{"formula": "rhombohedral Na₄RaSb₂", "sg": "R-3m", "xc": "HSE06 hybrid DFT", "calculated Eg^dir [eV]": 1.27, "calculated fundamental gap including spin–orbit effects [eV]": 1.05, "calculated smallest direct gap including spin–orbit coupling (SOC) [eV]": 1.05}
{"formula": "trigonal Ca₂Ni₄SnSi", "sg": "P-3m1", "xc": "r2SCAN meta-GGA", "remark": "metallic, and in good metals electrons carry most of the heat", "Pugh's ratio B/G": 2.06, "speed of sound (longitudinal) [km/s]": 4.88, "transverse wave speed cT [km/s]": 2.65, "average acoustic velocity [km/s]": 2.96, "Debye temperature θD [K]": 334, "κ_min [W/(m K)]": 0.82}
{"formula": "monoclinic Cu₃Ag", "sg": "C2/m", "xc": "r2SCAN meta-GGA", "number of electrons in occupied 3d states per Cu atom": 9.8, "centroid of the occupied Cu 3d PDOS (EF = 0) [eV]": -2.79, "number of electrons in occupied 4d states per Ag atom": 9.8, "centroid of the occupied Ag 4d PDOS (EF = 0) [eV]": -5.38}
{"formula": "Cs4PbNp3O12", "sg": "Im-3m", "xc": "r²SCAN+U", "average net Bader charge per Cs atom [e]": 0.85, "average net Bader charge per Pb atom [e]": 1.49, "average net Bader charge per Np atom [e]": 2.81, "average net Bader charge per O atom [e]": -1.11}
{"formula": "cubic Li₆NBr₃", "sg": "Fm-3m", "xc": "r2SCAN meta-GGA", "electron effective mass for density of states calculations [mₑ]": 0.36, "effective conduction band density of states (300 K) [cm⁻³]": 5.4e+18, "ΔE to next CB [eV]": 1.91, "effective mass (holes) [mₑ]": 9.5, "DOS effective mass m*_DOS (holes) [mₑ]": 20, "effective valence band density of states (300 K) [cm⁻³]": 2.2e+21}
{"formula": "monoclinic Na₃CeI₆", "sg": "C2", "xc": "r²SCAN+U", "splitting between the top valence band and the next same-spin band [eV]": 0.58, "ΔE to VB top of opposite spin [eV]": 0.59}
{"formula": "K4Cu4OCl10", "sg": "C2/c", "xc": "r2SCAN meta-GGA", "electron effective mass for density of states calculations [mₑ]": 11, "effective conduction band density of states (300 K) [cm⁻³]": 9.2e+20, "energy offset of the next same-spin conduction band [eV]": 0.00, "effective mass (holes) [mₑ]": 20, "DOS effective mass m*_DOS (holes) [mₑ]": 11, "effective valence band density of states (300 K) [cm⁻³]": 9.7e+20}
{"formula": "tetragonal Zr₂MnPt", "sg": "P4/mmm", "xc": "r2SCAN meta-GGA", "average net Bader charge per Zr atom [e]": 1.29, "average net Bader charge per Mn atom [e]": -0.80, "average net Bader charge per Pt atom [e]": -1.78}
{"formula": "monoclinic BaSr(O₂)₂", "sg": "C2/m", "xc": "r2SCAN meta-GGA", "bulk elastic modulus [GPa]": 56}
{"formula": "monoclinic ScFeGa", "sg": "C2/m", "xc": "r2SCAN meta-GGA", "mean Fe spin magnetic moment including the spin polarization it induces [Bohr magnetons]": 1.82}
{"formula": "tetragonal Sc₃Ag₂Ga", "sg": "P4/mmm", "xc": "r2SCAN meta-GGA", "ε2^inter(3 eV)": 9.2, "ε2^inter(5 eV)": 7.9}
{"formula": "tetragonal Cu₂O₂F", "sg": "I4/mmm", "xc": "HSE06 hybrid DFT", "calculated Eg^dir [eV]": 0.20}
{"formula": "tetragonal Ti₂WZn", "sg": "P4/mmm", "xc": "r2SCAN meta-GGA", "absorption cross section per particle volume (C_abs/V) for a small sphere immersed in water, 400 to 700 nm [μm²/μm³]": 12, "absorption cross section per particle volume (C_abs/V) for a small sphere immersed in water, 700 to 1350 nm [μm²/μm³]": 5.5}
{"formula": "triclinic C₈H₁₀CuN₆S₂", "sg": "P-1", "xc": "r²SCAN+rVV10", "splitting between the top valence band and the next same-spin band [eV]": 0.04}
{"formula": "monoclinic La₆N₅F", "sg": "C2/m", "xc": "r2SCAN meta-GGA", "La 5d partial density of states at the Fermi level per eV per La atom": 0.40, "La 4f partial density of states at the Fermi level per eV per La atom": 0.054, "N 2p partial density of states at the Fermi level per eV per N atom": 0.044, "F 2p partial density of states at the Fermi level per eV per F atom": 0.017}
{"formula": "trigonal TaV₂Se₂S₄", "sg": "P3m1", "xc": "r²SCAN+rVV10", "density [g/cm3]": 5.29}